Calculated properties

r2SCAN+rVV10 predicts that Sn<sub>3</sub>SrSe<sub>4</sub> (Pm-3m, #221) has a density of 5.66 g/cc, a cohesive energy (E<sub>coh</sub>) of 3.79 eV/atom and a density of states at the Fermi level of 0.006 per eV per atom.
In the lab, Cu2ZnSiSe4 (orthorhombic wurtz-stannite, Pmn21) shows a density of 5.22 g/cm³ (observed). r2SCAN+rVV10 predicts that Cu<sub>2</sub>ZnSiSe<sub>4</sub> (copper zinc silicon selenide) (Pc, #7) has a density of 5.34 g/cc, an energy above the convex hull of competing phases of 0 meV/atom and a cohesive energy (E<sub>coh</sub>) of 3.67 eV/atom.
r²SCAN gives Ti7NbN8 (Fm-3m) a density of 5.81 g/cc, an energy above the convex hull of competing phases of 27 meV/atom, a cohesive energy (E<sub>coh</sub>) of 6.69 eV/atom and a density of states at the Fermi level of 0.40 per eV per atom.
r²SCAN gives Ti8Rh7Al15 (Imm2) a density of 5.58 g/cc, an energy above the convex hull of competing phases of -48 meV/atom, a cohesive energy (E<sub>coh</sub>) of 5.15 eV/atom and a density of states at the Fermi level of 0.54 per eV per atom.
r²SCAN gives Ni<sub>4</sub>LiAs<sub>2</sub> (P4<sub>2</sub>/mnm, #136) a density of 7.13 g/cc, an energy above the convex hull of competing phases of 9 meV/atom, a cohesive energy (E<sub>coh</sub>) of 4.07 eV/atom and a density of states at the Fermi level of 0.61 per eV per atom.
r2SCAN+U gives Mo<sub>3</sub>ScZnO<sub>8</sub> (Cc, #9) a density of 5.54 g/cc and an energy above the convex hull of competing phases of 63 meV/atom.
r²SCAN gives Nb<sub>6</sub>Mg<sub>3</sub>O<sub>11</sub> (P-3m1, #164) a density of 5.66 g/cc, an energy above the convex hull of competing phases of -18 meV/atom and a cohesive energy (E<sub>coh</sub>) of 6.43 eV/atom.
r²SCAN predicts that RhAg<sub>24</sub>Sb<sub>7</sub>O<sub>32</sub> (P1, #1) has a density of 7.62 g/cc, an energy above the convex hull of competing phases of 14 meV/atom and a cohesive energy (E<sub>coh</sub>) of 3.58 eV/atom.
r²SCAN predicts that Fe<sub>2</sub>Mn<sub>3</sub> (R-3m, #166) has a density of 6.80 g/cc, an energy above the convex hull of competing phases of 157 meV/atom, a cohesive energy (E<sub>coh</sub>) of 3.65 eV/atom and a density of states at the Fermi level of 0.74 per eV per atom.
r²SCAN predicts that V<sub>2</sub>ZnBa<sub>2</sub>O<sub>8</sub> (P2<sub>1</sub>/c, #14) has a density of 4.79 g/cc, an energy above the convex hull of competing phases of -6 meV/atom and a cohesive energy (E<sub>coh</sub>) of 5.73 eV/atom.
PBEsol gives Nb<sub>3</sub>Te<sub>4</sub> (P6<sub>3</sub>/m, #176) a density of 7.41 g/cc, an energy above the convex hull of competing phases of -37 meV/atom and a density of states at the Fermi level of 0.52 per eV per atom.
r²SCAN gives BaCs<sub>4</sub>I<sub>6</sub> (R-3c, #167) a density of 3.91 g/cc, an energy above the convex hull of competing phases of 9 meV/atom and a cohesive energy (E<sub>coh</sub>) of 2.98 eV/atom.
r2SCAN+rVV10 predicts that Mg3Al2Se6 (R-3m) has a density of 4.01 g/cc, an energy above the convex hull of competing phases of 14 meV/atom and a cohesive energy (E<sub>coh</sub>) of 3.90 eV/atom.
r²SCAN gives InMgGd (P-62m, #189) a density of 6.32 g/cc, an energy above the convex hull of competing phases of -55 meV/atom, a cohesive energy (E<sub>coh</sub>) of 3.20 eV/atom and a density of states at the Fermi level of 0.15 per eV per atom.
As measured, Bi2Te3 (R-3m) has a density of 7.862 g/cm³ (tellurobismuthite, Bi2Te2S type, 298 K, X-ray diffraction). rev-vdW-DF2 gives rhombohedral bismuth telluride (R-3m, #166) a density of 7.62 g/cc and an energy above the convex hull of competing phases of -23 meV/atom.
r²SCAN gives Hf6CN2 (P42/mnm) a density of 13.10 g/cc, an energy above the convex hull of competing phases of 30 meV/atom, a cohesive energy (E<sub>coh</sub>) of 7.30 eV/atom and a density of states at the Fermi level of 0.36 per eV per atom.
r²SCAN predicts that MnTe<sub>8</sub>S<sub>7</sub>O<sub>32</sub> (P1, #1) has a density of 4.09 g/cc, an energy above the convex hull of competing phases of 136 meV/atom and a cohesive energy (E<sub>coh</sub>) of 3.86 eV/atom.
As measured, LuH3 (P-3c1) has a density of 8.36 g/cm³ (hexagonal). HSE06 gives LuH3 (P-3c1) a density of 8.48 g/cc.
r²SCAN predicts that PrB<sub>12</sub> (praseodymium dodecaboride) (Fm-3m, #225) has a density of 4.10 g/cc, an energy above the convex hull of competing phases of 93 meV/atom and a density of states at the Fermi level of 0.07 per eV per atom.
Experiment gives Ag2S (P21/c) a density of 7.3 g/cm³ (acanthite, specific gravity). LDA predicts that monoclinic silver sulfide has a density of 7.75 g/cc and an energy above the convex hull of competing phases of 31 meV/atom.
r²SCAN gives SnNb<sub>15</sub>C<sub>8</sub> (Cm, #8) a density of 7.82 g/cc, an energy above the convex hull of competing phases of 111 meV/atom, a cohesive energy (E<sub>coh</sub>) of 7.17 eV/atom and a density of states at the Fermi level of 0.33 per eV per atom.
r²SCAN predicts that Pd2TiIn (Fm-3m) has a density of 9.51 g/cc, an energy above the convex hull of competing phases of -26 meV/atom, a cohesive energy (E<sub>coh</sub>) of 4.44 eV/atom and a density of states at the Fermi level of 0.84 per eV per atom.
r2SCAN+rVV10 predicts that Mg(CH<sub>5</sub>N<sub>3</sub>)<sub>6</sub>(BH<sub>4</sub>)<sub>2</sub> (R-3, #148) has a density of 1.28 g/cc, an energy above the convex hull of competing phases of 128 meV/atom and a cohesive energy (E<sub>coh</sub>) of 3.92 eV/atom.
r2SCAN+rVV10 gives Mg<sub>2</sub>SeS (P-4m2, #115) a density of 2.74 g/cc, an energy above the convex hull of competing phases of 48 meV/atom and a cohesive energy (E<sub>coh</sub>) of 3.89 eV/atom.
r2SCAN+D4 gives SiXe15N16H16O48F32 (Cm) a density of 3.22 g/cc and an energy above the convex hull of competing phases of 195 meV/atom.
r²SCAN predicts that Cu2MgSiSeS3 (Cm) has a density of 3.80 g/cc, an energy above the convex hull of competing phases of 15 meV/atom and a cohesive energy (E<sub>coh</sub>) of 3.99 eV/atom.
r²SCAN gives SnZr<sub>3</sub>O<sub>8</sub> (P-43m, #215) a density of 6.41 g/cc, an energy above the convex hull of competing phases of 48 meV/atom and a cohesive energy (E<sub>coh</sub>) of 6.81 eV/atom.
r2SCAN+rVV10 predicts that Cu2HgGeTe2Se2 (C2) has a density of 6.64 g/cc, an energy above the convex hull of competing phases of 20 meV/atom, a cohesive energy (E<sub>coh</sub>) of 3.13 eV/atom and a density of states at the Fermi level of 0.01 per eV per atom.
optB86b-vdW gives ScSe<sub>3</sub> (P2<sub>1</sub>/m, #11) a density of 5.05 g/cc, an energy above the convex hull of competing phases of 111 meV/atom and a density of states at the Fermi level of 0.48 per eV per atom.
r²SCAN gives Bi<sub>2</sub>Pb<sub>5</sub>S<sub>8</sub> (C2/m, #12) a density of 7.06 g/cc, an energy above the convex hull of competing phases of 11 meV/atom and a cohesive energy (E<sub>coh</sub>) of 3.40 eV/atom.
r²SCAN predicts that Fe<sub>6</sub>HfGe<sub>6</sub> (P6/mmm, #191) has a density of 8.78 g/cc, an energy above the convex hull of competing phases of -7 meV/atom, a cohesive energy (E<sub>coh</sub>) of 4.61 eV/atom and a density of states at the Fermi level of 0.22 per eV per atom.
r²SCAN gives Ir<sub>2</sub>Ca<sub>2</sub>Si (C2/c, #15) a density of 8.11 g/cc, an energy above the convex hull of competing phases of -70 meV/atom, a cohesive energy (E<sub>coh</sub>) of 5.42 eV/atom and a density of states at the Fermi level of 0.23 per eV per atom.